Simulation summary

With r²SCAN+rVV10, we obtain for In2HfF6 (space group No. 164) an electron mass (in the ab plane) of 0.50 m_e and an electron mass (along c) of 1.4 m_e. With r2SCAN, we obtain for Cu5Au2Zn4 (space group C2/m) an elastic constant (C46) of -2.2 GPa. Calculations on TaSb2 (space group No. 140) with r2SCAN yield a states at Fermi level with spin-orbit coupling of 0.59 per eV per atom. Calculations on C15H13ClN2S (space group No. 2) with r²SCAN+rVV10 shifted to the HSE06 gap yield a refractive index at 589 nm (at 3° from c) of 1.60, a refractive index at 589 nm (at 33° from b) of 1.95 and a refractive index at 589 nm (at 33° from a) of 2.23. With r2SCAN, we obtain for CaIn5 (space group No. 65) a width of hyperbolic range of 0.00 eV and a mean interband ε2 from 800 to 2500 nm of 77. Calculations on SrAgSn2 (space group No. 63) with r2SCAN yield a nearest neighbours (Ag–Sn) of 2.69 Å and a nearest neighbours (Sr–Ag) of 3.55 Å. With r2SCAN, we obtain for Ca3IrIn3Ge2 (space group No. 189) a quadrupole coupling size (In) of 186 MHz, a highest NQR line (In) of 30.3 MHz, a field gradient Vzz (Ge) of -14.6 ×10²¹ V/m², a field gradient's asymmetry (Ge) of 0.00, a quadrupole coupling size (Ge) of 69.0 MHz and a highest NQR line (Ge) of 11.5 MHz. Calculations on the 121Sb Mössbauer spectrum of Ba2SbAt (space group No. 166) with r²SCAN+rVV10 yield an isomer shift against InSb (Sb) of 1.15 mm/s, a quadrupole coupling (Sb) of -1.99 mm/s, a field gradient Vzz (Sb) of 4.55 ×10²¹ V/m² and a field gradient's asymmetry (Sb) of 0.00. Calculations on Ti2I5Br (space group Amm2) with r²SCAN+U+rVV10 yield a mean electron effective mass of 3.50 electron masses. Calculations on Ba(O2)2 (space group No. 5) with r2SCAN yield a calculated least direct gap of 0.70 eV. Calculations on CsH3P2O7·H2O (space group No. 2) with r2SCAN yield a formation energy of -1.78 eV per atom. With r2SCAN, we obtain for Ca2Ir3PdSi4 (space group No. 115) a permittivity at 633 nm (ε1) of -11 and a permittivity at 633 nm (ε2) of 14. Calculations on La2CuZn3 (space group No. 25) with r2SCAN yield a resistivity times mean free path along worst axis of 17.1 ×10⁻¹⁶ Ω m². Calculations on Ca3SeO6 (space group No. 14) with r2SCAN yield a formation energy of -2.37 eV per atom. With r2SCAN, we obtain for Ba2Mg4In3Al (space group No. 115) a nearest neighbours (Mg–In) of 2.90 Å, a nearest neighbours (Mg–Al) of 2.91 Å and a nearest neighbours (Ba–Mg) of 3.73 Å. Calculations on Sr5Bi2O2 (space group No. 123) with r²SCAN+rVV10 shifted to the HSE06 gap yield a calculated onset above band gap of 0.23 eV, an onset of direct absorption at 10 per μm of 1.99 eV, a direct absorption at 589 nm of 13 per μm and an efficiency of an ideal solar cell 0.5 μm thick by direct absorption of 27.0 %.